First-principles data

As3 B2 Ga1 [Imm2] was studied in PBEsol+D3(BJ), where its volume equals 16 Å³ per atom.